DFT results

With HSE06, we obtain for Pt substituting for Mg in bridgmanite (MgSiO3) (Pnma) (1 in 8) a calculated maximum gap around the Fermi energy of 2.914 eV, a calculated energy gap between occupied and unoccupied states of 2.914 eV, a total spin magnetic moment of the cell of 2 Bohr magnetons and a largest atomic spin magnetic moment of 1.286 Bohr magnetons. In experiments on undoped MgSiO3 (enstatite, Pbca), the band gap is 8.8 eV (300 K, normal-incidence specular reflectance).
With optPBE-vdW, we obtain for the (010) surface of Pb5CdSe6 (C2/m) (12.8 Å film) an E_vac − E_CBM of 3.8 eV.
With r2SCAN, we obtain for the (101) surface of LaRhAsF (P4/nmm) (7.3 Å film) an ionization potential of 2.9 eV.
Calculations on a film, in (101) orientation, of Mg-Pd-Sn compound Mg2PdSn2 (thickness ≈ 9 Å, indices referred to the ordered cell, In substituted for the outermost Mg) with HSE06 yield a vacuum work function of 4.2 eV.
Calculations on Pt3Cu4 (R3m) with PET-OMat-S (machine-learned potential) yield a c44 of 48.99 GPa, a Poisson's ratio (Voigt–Reuss–Hill average) of 0.332, a longitudinal sound speed in the polycrystalline material of 4.344 km/s, a transverse acoustic velocity vT in polycrystalline form of 2.181 km/s and an elastic-constant Debye temperature TD of 304.4 K.
Calculations on wurtz-stannite Cu2MgS4Si with r2SCAN+D3(BJ) yield a calculated maximum gap around the Fermi energy of 2.307 eV and a calculated energy gap between occupied and unoccupied states of 2.307 eV. In experiments on it, the band gap is 3.2 eV (orthorhombic).
With r2SCAN+rVV10, we obtain for a free-standing 2D crystal of monoclinic STe3W2 (No. 6) (1 monolayer) an electronic DOS in a window of about ±0.2 eV centered on the Fermi energy of 0.193 states/eV per atom.
Calculations on Ge_Ga in orthorhombic In3GaAs4 (indium gallium arsenide) (No. 38) (1 of 4 replaced) with LDA (remark: doubtful: it includes the strain energy of another functional's geometry) yield a substitutional energy of 1.0 eV.